1. an extra Sb atom in amorphous TaC, relaxed from the largest voids, mean over sites: PBEsol on r²SCAN geometries (remark: not checked against measurements; a learned potential made the glass; the glass settled further at some sites) solution energy relative to bulk Sb 1.33 eV
2. zinc-blende GaP [F-43m], O on P's site next to interstitial H, charge 0, C3v symmetry, local vibrational mode: the 3rd highest of 4, shared by the defect's O and H, 2-fold degenerate: HSE06 at r²SCAN's lattice (remark: the cell may be too small) ω_harm (64-site cell, 1 k-point) 436 cm⁻¹
3. the aqueous cleavage of the Ge-Ge bond of GeH2(GeH3)-GeH3 (a cluster model of germanium) by HF, 6 further explicit waters, etchant at 1 mol/L, direct path with no adduct: ωB97M-V/C-PCM//B3LYP-D4 (remark: this method missed its lab check) ΔG_RC relative to isolated reactants (T = 25 °C) 43.6 kJ mol⁻¹, free energy of the activated complex relative to the isolated reactants, Ge-F bond forming as the Ge-Ge bond breaks with H transfer, 25 °C 166.7 kJ mol⁻¹, G(product complex) − G(separated reactants) at 25 °C 59.8 kJ mol⁻¹
4. the reaction SiIOC(CH3)(CHC(CH3)(O))* → acac* + SiI* on Sc/Si-terminated ScSi(010) (axes c < a < b), acac: acetylacetonate: rev-vdW-DF2 (remark: this method missed its lab check; close to its periodic image, so may depend on the cell's size; the path may rise further; the barrier may be far too high, as the path may not begin at the reactant's lowest pose; only an estimate, as no saddle converged; further bonds break past the saddle) activation energy (E_a) relative to the adsorbed reactant state 0.89 eV
5. rutile germanium dioxide, cadmium replacing germanium: HSE shortest Cd–O separation, defect charge 0 2.03 Å, magnitude of the Cd displacement from its lattice site for defect charge 0 0.00 Å, shortest Cd–O separation, defect charge -1 2.07 Å, magnitude of the Cd displacement from its lattice site for defect charge -1 0.00 Å, shortest Cd–O separation, defect charge -2 2.10 Å, magnitude of the Cd displacement from its lattice site for defect charge -2 0.00 Å
6. single free layer of graphene, one impact of a neutral 50 eV Ar atom, incident at 75° from the normal, on a line that passes 1.77 Å from C at the top and 1.39 Å from C at the top, slab at 0 K, depths below the host's highest atom, negative above it: r²SCAN molecular dynamics (remark: one trajectory, not a mean) change in potential energy ΔU at t = 154 fs 1.99 eV
7. bare Co(0001), Co atom (in C11H10Co2O5; bonded to 5 C, and to 2 Co of the surface) of the adsorbed product of the step CCTBA → CO* + C11H10Co2O5* (CCTBA dissociates at its Co-C bond), coverage 1.19 per nm²: PBEsol ΔSCF on r²SCAN+rVV10 geometries (remark: its lab check passed, but had no case like this; the product may have lower forms; less sure for a transition metal in a compound) Co 2p3/2 CLS relative to the substrate component 0.78 eV
8. hydrogen-covered Si(001) with a (2×1) reconstruction, neutral In atom on Si's site, 2.36 nm² cell: HSE06-D3(BJ)//r²SCAN+rVV10 (remark: its k-points omit Γ, so the gap may be too wide) computed gap of the thin slab with its surface states (with In in the top atomic layer, without that site's H) 1.70 eV, highest occupied level of the slab (with In in the top atomic layer, without that site's H, relative to vacuum) -5.13 eV, lowest unoccupied level of the slab (with In in the top atomic layer, without that site's H, relative to vacuum) -3.43 eV